Within dielectric-dependent range-separated hybrid r²SCAN, O_Se point defect in suspended monolayer 1T-ZrSe2 is found to have a most stable charge with Fermi level in mid gap of 0.00 e and an only stable charge of 0.00 e.
S on As's site in zinc-blende GaAs in F-43m (charge +1) was studied in r²SCAN, where its displacement of S from the lattice site equals 0.00 Å.
a (101) superlattice of rutile TiO2 and GeO2 (2 and 1 cation planes in turn, stress-free, space group P21/c, the ideal rutile cell's axes) was studied in LDA (remark: not checked against measurements), where its lattice constant a equals 4.491 Å, its lattice constant b equals 4.484 Å, its lattice constant c equals 2.922 Å, its volume per formula unit equals 29.42 Å³ and its largest deviation of a cell angle from 90° equals 0.2 degrees.
Within scalar-relativistic ωB97M-V, an isolated neutral Kr–Lu atom pair (lowest-energy state found, with respect to the isolated atoms) (remark: not checked against measurements) is found to have an interaction energy (1.4 Å apart) of 45.10 eV, an interaction energy (1.5 Å apart) of 31.45 eV, an interaction energy (1.6 Å apart) of 22.08 eV, an interaction energy (1.8 Å apart) of 11.00 eV, an interaction energy (2 Å apart) of 5.554 eV and an interaction energy (2.2 Å apart) of 2.873 eV.
Within HSE06 + Boltzmann transport with a constant mean free path, Pd6Ca5Ge6 in No. 229 (at the r2SCAN equilibrium geometry) (remark: the same calculation in r2SCAN missed its lab check; the mean Hall coefficient's sign depends on the scattering that is assumed) is found to have an ordinary weak-field Hall coefficient at 295 K (negative if electron-like) of 4.07 ×10⁻¹⁰ m³/C.
Within PBEsol ΔSCF on r²SCAN+rVV10 geometries, a surface Hf atom (bonded to 6 O, and to S of the adsorbate; 1.8 Å below the adsorbate-free surface's top heavy atom) beside intact adsorbed BuSH on hydroxylated monoclinic HfO2(-111) surface (2.3 terminal OH/nm², 2.3 bridging OH/nm²) (coverage 0.76 × 10¹⁴ cm⁻²) (remark: its lab check passed, but had no case like this; less sure for a transition metal in a compound) is found to have a core-level Hf 4f7/2 binding-energy shift (relative to the substrate's own line) of 0.06 eV.
Within rev-vdW-DF2//r²SCAN+rVV10, the reaction pyridine → C5H4N* + H* (by C-H scission) on native oxide of tungsten, modeled as amorphous WO3 with 4.1 OH per nm² (in-plane cell area 1.46 nm²) (remark: not checked against measurements; one patch of a glass that a learned potential made) is found to have a reaction energy (from the separated reactants to the adsorbed products) of 0.47 eV.
Within HSE06, a monovacancy in Si (silicon) (ground-state configuration in each charge state) (remark: the spin is unsure) is found to have a transition level above the valence band top at a hydrostatic volume change of -1.5% (0/-1) of 0.811 eV, a transition level above the valence band top at a hydrostatic volume change of +1.5% (0/-1) of 0.792 eV, a transition level above the valence band top at -2% biaxial strain in the (001) plane in the most favourable orientation (0/-1) of 0.890 eV, a transition level above the valence band top at +2% biaxial strain in the (001) plane in the most favourable orientation (0/-1) of 0.668 eV, a transition level above the valence band top at -1% strain under uniaxial stress along [110] in the most favourable orientation (0/-1) of 0.690 eV and a transition level above the valence band top at +1% strain under uniaxial stress along [110] in the most favourable orientation (0/-1) of 0.770 eV.
Within PBE0-D3(BJ)/SMD//B3LYP-D4, the aqueous reaction HF + Si(OH)3(OSiF(OSi(OH)3)2) → Si(OH)4 + Si(OH)3(OSiF2(OSi(OH)3)) (undissociated solutes at 1 mol L⁻¹ in pure water, no explicit solvent molecules) (remark: checked against only a few measurements; the continuum hydrates HF too weakly) is found to have a Gibbs energy of reaction at 25 °C of -9.4 kJ/mol.
Within B2GP-PLYP-D3(BJ)//ωB97X-D3(BJ), the gas-phase ion-pair formation e⁻ + ZnMe2(thf) → ZnMe(thf)⁺ + CH3⁻ + e⁻ (thf: tetrahydrofuran) (remark: not checked against measurements) is found to have a thermochemical threshold energy at 0 K of 7.99 eV.
Within B2GP-PLYP-D3(BJ)//ωB97X-D3(BJ), the gas-phase ion-pair formation e⁻ + CF3CH=CHF → CF3CCHF⁺ (rearranged) + H⁻ + e⁻ (parent molecule: (E)-1,3,3,3-tetrafluoropropene) (remark: not checked against measurements) is found to have a thermochemical threshold energy at 0 K of 12.14 eV.
Within rev-vdW-DF2, the RuAl(100) slab with one Zr atom substituted at the Ru site 4.3 Å below its Al-terminated surface is found to have a height of Zr above the clean surface's top atoms of -4.25 Å, a displacement of Zr from the lattice site of 0.05 Å, a distance from Zr to the nearest Al of 2.78 Å, a distance from Zr to the nearest Ru of 2.86 Å, a Bader charge of Zr of 1.13 e and a largest displacement of a host atom of 0.24 Å.
Within r²SCAN-D4//ωB97X-D3(BJ), gaseous BH(NH2)2 (name: diaminoborane) (remark: not checked against measurements) is found to have an adiabatic ionization energy of 9.00 eV.
Within optB88-vdW//r²SCAN+rVV10, the reaction O-H* + APTES → O-Si(OEt)2(C3H8N)* + EtOH (APTES = (3-aminopropyl)triethoxysilane) on a-SiO2 (4.1 OH/nm²) (in-plane cell area 1.45 nm²) (remark: r2SCAN+rVV10 missed its lab check on barriers; a lower path may exist; one patch of a glass that a learned potential made; the slab has a lower form) is found to have an activation barrier (from the adsorbed state) of 1.20 eV and a transition-state energy (relative to the separated reactants) of -0.83 eV.
Within LDA, cation-deficient wurtzite AlN with 2.08% of cation sites vacant to compensate Zr on 6.25% of cation sites ((0001) thin film under -2% biaxial strain, one quasirandom Al44Zr3N48 supercell) (remark: the same calculation in r2SCAN+rVV10 missed its lab check) is found to have an optical permittivity perpendicular to c of 4.72 and an optical permittivity along c of 5.00.
An In atom (neighbours O at 2.16, 2.17, 2.20, 2.25 and 2.26 Å; H at 1.86 Å; nearest metal In at 3.16 Å; 1.86 Å from the defect) at interstitial H (charge -1; as H on metal; nearest metals In at 1.9 Å, In at 2.1 Å, In at 3.0 Å, Zn at 3.3 Å and Ga at 3.6 Å) in amorphous InGaZnO_x (In/Ga/Zn molar ratio 4/2/3) was studied in r²SCAN (remark: such values missed their lab check, which had only other elements; a learned potential made the glass; usually not the lowest form at this charge; the sign means little, as η is near 1), where its quadrupole coupling C_Q of ¹¹⁵In equals 86 MHz and its field-gradient asymmetry η equals 0.92.
An In atom (bonded to 5 O; 2.94 Å from the defect) at an O vacancy holding one H (charge +1; as H on metal; the missing O was bonded to 2 In and 2 Zn; nearest metals Zn at 1.9 Å, In at 2.1 Å, In at 2.9 Å, Zn at 3.1 Å and Ga at 3.1 Å) in amorphous InGaZnO_x (In/Ga/Zn molar ratio 3/1/2) was studied in HSE06 on r²SCAN geometries (remark: such values missed their lab check, which had only other elements; a learned potential made the glass), where its quadrupole coupling C_Q of ¹¹⁵In equals 267 MHz.
Within PBEsol on r²SCAN+rVV10 geometries, a polar o-phase (Pca21) Hf0.5Zr0.5O2 (011) film with 8 layers of metal ions and vacuum on both sides (polar axis c, Hf and Zr in alternate planes, at -3% biaxial strain, with 1 × (OH⁻ added on the positive face and H⁺ added on the negative face) per 35 Å² cell) (remark: not checked against measurements; rough, as the bare film leaves this phase) is found to have an energy change from the bare film (per pair of charges put on the faces, taking up H2O, negative if favorable) of -0.480 eV.
single Cd atom on freestanding monolayer h-BN with one N vacancy was studied in HSE06+rVV10 on r²SCAN+rVV10 geometries (remark: the same calculation in r2SCAN+rVV10 missed its lab check), where its binding energy (at its deepest site, against the free atom, positive if bound) equals 0.41 eV, its energy relative to the free atom (at the transition state for passing through) equals 4.50 eV, its energy relative to an adatom on the pristine sheet (at its deepest site) equals -0.25 eV and its energy relative to an adatom on the pristine sheet (at the transition state for passing through) equals 4.67 eV.
Within HSE06, a vacancy–H defect pair (V_Sc–H_i) in cubic scandium oxide in No. 206 (ground-state configuration in each charge state) (remark: the pair may not be bound; its two charges lie on unlike sites or axes; not checked against measurements) is found to have a transition level above the valence band top at a hydrostatic volume change of -1.5% (-2/-4) of 5.294 eV, a transition level above the valence band top at a hydrostatic volume change of +1.5% (-2/-4) of 5.104 eV, a transition level above the valence band top at -2% biaxial strain in the (001) plane in the most favourable orientation (-2/-4) of 5.311 eV, a transition level above the valence band top at +2% biaxial strain in the (001) plane in the most favourable orientation (-2/-4) of 5.002 eV, a transition level above the valence band top at -1% strain under uniaxial stress along [110] in the most favourable orientation (-2/-4) of 5.218 eV and a transition level above the valence band top at +1% strain under uniaxial stress along [110] in the most favourable orientation (-2/-4) of 5.149 eV.
The initial uptake of MoCl5 after the inhibitor aniline (100 Pa; a layer with a one-molecule gap in each cell wherever it stays) on pristine NiAl(110) against an amorphous SiO2 surface carrying 4.1 OH groups per nm² (at 10 Pa precursor) was studied in transition-state theory on rev-vdW-DF2//r²SCAN+rVV10 (no better than guessing on published processes) (remark: this method missed its lab check on sticking probabilities; first steps on ideal surfaces, not a film's selectivity; one patch of a glass that a learned potential made; the slab has a lower form; this approach missed its lab check on selectivity), where its log10 of the uptake rate on NiAl(110) over that on SiO2 (250 °C) equals 2.0, its log10 of the uptake rate on NiAl(110) over that on SiO2 (400 °C) equals 2.5 and its log10 of the uptake rate on NiAl(110) over that on SiO2 (550 °C) equals 2.8.
An O atom (bonded to 1 In, 1 Ga and 2 Zn at 1.86 to 2.34 Å) in InGaZnO4 in a low-density amorphous state at 5.53 g/cm³ (sample 7, generated by quenching, no defect introduced) was studied in r²SCAN (remark: such values missed their lab check; a learned potential made the glass), where its quadrupole coupling C_Q of ¹⁷O equals 1.13 MHz and its field-gradient asymmetry η equals 0.42.
Within PBEsol, sphalerite-structure AlN:Y (41.7 at.% of cations) (cell and ions relaxed to zero stress, single Al28Y20N48 SQS cell) (remark: not checked against measurements) is found to have an energy relative to the wurtzite phase of 99.9 meV per formula unit.
Within LAK on r²SCAN geometries, an O atom (bonded to 1 In, 1 Ga and 1 Zn; 2.27 Å from the defect) at an O vacancy holding one H (charge -1; as H on metal; the missing O was bonded to 2 In and 1 Ga; nearest metals Ga at 1.6 Å, In at 1.9 Å, In at 2.3 Å, In at 3.2 Å and Zn at 3.3 Å) in amorphous InGaZnO_x (In/Ga/Zn molar ratio 1/2/1) (remark: such values missed their lab check; a learned potential made the glass; metals trap two of the electrons, and in HSE06 such forms are almost never as stable as charge +1) is found to have a quadrupole coupling C_Q of ¹⁷O of 5.03 MHz.
Ta(NH2)Br4* dissociation to Ta(NH)Br4* + H* over ε-TaN(10-11) with N termination was studied in harmonic transition-state theory on r²SCAN+rVV10//rev-vdW-DF2 (remark: the same calculation in rev-vdW-DF2 missed its lab check on barriers; only an estimate, as no saddle converged; a reactant or product has no intact minimum), where its log10 of the backward rate constant in s⁻¹ (300 °C, per site at unit coverages) equals -5.8.
Within ωB97M-V//ωB97X-D3(BJ), the gas-phase dissociative electron attachment e⁻ + InMe(NH2) → InMe⁻ + NH2 (remark: not checked against measurements) is found to have a thermochemical threshold energy at 0 K of 1.54 eV.
Within binary-encounter-Bethe (BEB) theory on Hartree-Fock orbitals with an ωB97M-V threshold, gaseous InH2Et (name: ethyldihydridoindium) (remark: not checked against measurements) is found to have an electron-impact ionization rate coefficient (Maxwellian electrons, kT = 2 eV) of 3.3e-16 m³/s, an electron-impact ionization rate coefficient (Maxwellian electrons, kT = 3 eV) of 2.5e-15 m³/s, an electron-impact ionization rate coefficient (Maxwellian electrons, kT = 5 eV) of 1.5e-14 m³/s and an electron-impact ionization rate coefficient (Maxwellian electrons, kT = 10 eV) of 7.6e-14 m³/s.
Within r²SCAN + spin-orbit coupling + Boltzmann transport with a constant mean free path, Re7B3 in No. 186 (at the r2SCAN equilibrium geometry) (remark: not checked against measurements) is found to have a transverse orbital magnetoresistance Δρ/ρ (averaged over three axes, with field times mean free path at 100 T nm) of 2.3 %, a transverse orbital magnetoresistance Δρ/ρ (averaged over three axes, with field times mean free path at 1000 T nm) of 48 %, a longitudinal orbital magnetoresistance Δρ/ρ (averaged over three axes, with field times mean free path at 100 T nm) of 0.79 % and a longitudinal orbital magnetoresistance Δρ/ρ (averaged over three axes, with field times mean free path at 1000 T nm) of 14 %.
Within LDA on r²SCAN+rVV10 geometries, an MFM capacitor of tetragonal (P4mm) KNbO3 (001) with its Ni-terminated NiAl(001) top and bottom electrodes shorted (17-cation-layer film, KO termination, CsCl-structured NiAl strained to the film lattice, abrupt monodomain model) (remark: the same calculation in r2SCAN+rVV10 missed its lab check; a band edge is near the Fermi level in r2SCAN+rVV10, so carriers may spill into the film; includes any change in the interface's bonding) is found to have a change in the electron barrier on polarization switching (pointing away from the electrode minus toward it) of 0.74 eV.
Within HSE06 on r²SCAN+rVV10 geometries, an unsupported 2-cation-layer slab model of the (11-20) surface of α-Al2O3 (corundum, R-3c) (indices based on a 4.8 × 4.8 × 13.0 Å unit cell, bare surfaces) (remark: not checked against measurements; it may have no barrier to the lower form; only metastable; the k-mesh can miss a band edge) is found to have an electron affinity (from the bulk band edge, mean of both faces) of 1.00 eV.
An O atom (bonded to 3 Ga and 1 Zn; to 2 Ga and 1 Zn without the defect; 3.88 Å from the defect) at an O vacancy holding one H (charge -1; as H on metal; the missing O was bonded to 1 In and 2 Ga; nearest metals Ga at 1.6 Å, Ga at 2.2 Å, In at 2.5 Å, Ga at 2.7 Å and Ga at 3.5 Å) in amorphous In-Ga-Zn oxide (In:Ga:Zn = 2:3:1) was studied in r²SCAN (remark: not checked against measurements; a learned potential made the glass; it may ionize in a larger cell; metals trap two of the electrons, and in HSE06 such forms are almost never as stable as charge +1; without the cell's charged background, about 0.2 eV higher per unit of positive charge; with the core hole its sign may differ), where its initial-state O 1s binding-energy shift (relative to its element's mean in the defect-free film) equals 0.14 eV and its initial-state O 1s binding-energy shift (relative to the same atom without the defect) equals 0.36 eV.
the surface reaction cyclo[C(CH2CH3)(SiCl)CHCHCHCH]* → cyclo[C(CH2CH3)(Si)CHCHCHCH]* + Cl* on a δ-Ni2Si(100) surface terminated by Ni (axes chosen so that b < a < c) was studied in harmonic transition-state theory on RPBE//rev-vdW-DF2, where its log10 of the forward rate constant in s⁻¹ (200 °C) equals 7.8, its log10 of the forward rate constant in s⁻¹ (300 °C) equals 8.7, its log10 of the forward rate constant in s⁻¹ (400 °C) equals 9.3 and its log10 of the backward rate constant in s⁻¹ (300 °C, per site at unit coverages) equals 4.8.